Simulation summary

According to DFT (PBEsol), an N vacancy in a stack of monoclinic HfO2(010) between TiN(001) electrodes with 3.7 more O per nm² (4.2 Å inside the electrode from interface 1, at a site bonded to 6 Ti, 9.4×10¹³ per cm²) (remark: one site in one model; includes a wider rearrangement of the stack; not checked against measurements) has a defect formation energy at the electrode Fermi level, referenced to N2 molecules of 2.50 eV.
According to LAK, an O vacancy in an Mo(110)–a-SiO2–Mo(110) sandwich containing 1.8 surplus O atoms per nm² (in a-SiO2, 6.1 Å from the outermost atomic plane of the electrode at interface 2, coordinated by 2 Si, 8.9×10¹³ cm⁻²) (remark: one site in one model; includes a wider rearrangement of the stack; not checked against measurements) has a defect formation energy at the electrode Fermi level, referenced to O2 molecules of 4.80 eV and a ΔE(O at this site → O interstitial inside the metal electrode), negative if downhill of 3.78 eV.
According to hybrid DFT (HSE06), O on N's site in a stack of monoclinic ZrO2(010) between TiN(001) electrodes (electrode surface layer at interface 1, local coordination 5×Ti, areal concentration 9.2×10¹³ cm⁻²) (remark: one site in one model; not checked against measurements) has a formation energy at the Fermi energy of the electrode, using O2 and N2 molecules as chemical potential references of -2.15 eV.
At the LAK level, an O vacancy in a stack of amorphous ZrO2 between Pt(111) electrodes (3.9 Å from the electrode's outer plane at interface 1, in the amorphous ZrO2, at a site bonded to 3 Zr, 9.9×10¹³ per cm²) (remark: one site in one model; includes another atom's leaving its site; includes a wider rearrangement of the stack; run without spin; not checked against measurements) shows a defect formation energy at the electrode Fermi level, referenced to O2 molecules of 2.43 eV, a ΔE(O at this site → O interstitial inside the metal electrode), negative if downhill of 3.33 eV and a ΔE_seg of O from this site to the nearer interface (negative = favourable) of 1.10 eV.
According to DFT (r2SCAN), an oxygen vacancy in a TiN(001)/a-Al2O3/TiN(001) electrode stack (d = 2.0 Å from the electrode's outermost plane, interface 2, 2 Al + 1 Ti coordination, 8.6×10¹³ cm^-2) (remark: one site in one model; not checked against measurements) has a defect formation energy at the electrode Fermi level, referenced to O2 molecules of 6.06 eV, an energy to scavenge this O into the electrode by exchange with an inner N, which moves towards or into the interface (ΔE < 0 favourable) of 6.76 eV, an energy change on transferring O from this site to a pre-existing N vacancy in the gate metal (negative if favorable) of 1.45 eV and a ΔE_seg of O from this site to the nearer interface (negative = favourable) of 1.66 eV.
According to LAK, O_i in the W(110)-electrode/amorphous Al2O3/W(110)-electrode stack with 6.2 nm⁻² of excess O (separation of 1.3 Å from the electrode's top atomic plane facing interface 2, areal concentration 8.8×10¹³ cm⁻²) (remark: one site in one model; not checked against measurements) has a defect formation energy at the electrode Fermi level, referenced to O2 molecules of -3.97 eV.
At the DFT (r2SCAN) level, Cl_O point defect in a-HfO2 sandwiched by Ru(0001) contacts (d = 1.9 Å from the electrode's outermost plane, interface 1, 3 Hf + 1 Ru coordination, 10.5×10¹³ cm^-2) (remark: one site in one model; includes another atom's leaving its site; includes a wider rearrangement of the stack; not checked against measurements) shows a formation energy at the Fermi energy of the electrode, using Cl2 and O2 molecules as chemical potential references of 2.69 eV.
At the DFT (r2SCAN) level, B_i in a stack of amorphous Al2O3 between Mo(110) electrodes at 6.2 excess O per square nanometre (separation of 1.2 Å from the electrode's top atomic plane facing interface 1, areal concentration 8.9×10¹³ cm⁻²) (remark: one site in one model; not checked against measurements) shows a formation energy at the electrode's Fermi level (against α-rhombohedral B) of -0.17 eV.